DFT results

Compound  Space group  Case  measured  Functional  Result
yttrium lutetium tantalum sulfide YLuTa$_{2}$S$_{8}$  P2/m  superlattice with a 2 + 2 repeat  -  vdW-DF-cx  theoretical band gap 0.20 eV
Ga$_{3}$AsSb$_{2}$  F222  -  -  r2SCAN+SOC  electronic DOS in a window of about ±0.4 eV centered on the Fermi energy 0.362 states/eV per atom
magnesium zinc silicide MgZnSi  P4$_{2}$/mmc  superlattice with a 1 + 1 repeat  -  WC  electronic DOS in a window of about ±0.4 eV centered on the Fermi energy 0.195 states/eV per atom
ZnCdSb2P2  Pm  1 + 1 superlattice  -  PBEsol  K$_{0}$ 64 GPa
ZrSeHI  -  sheet  -  r2SCAN+D3(BJ)  theoretical direct gap E$_{g}$,dir 2.151 eV
Al$_{2}$B$_{2}$N$_{3}$Sb  R3m  -  -  rev-vdW-DF2  average volume per atom 11.3 A^3/atom
intermetallic Sc$_{4}$AuAg$_{2}$Cd  R$\bar{3}$m  -  -  optPBE-vdW  electronic DOS in a window of about ±0.4 eV centered on the Fermi energy 1.015 states/eV per atom
aluminium telluride  I4$_{1}$md  -  Al2Te3 (phase not stated): band gap = 2.5 eV  PBEsol  theoretical band gap 1.56 eV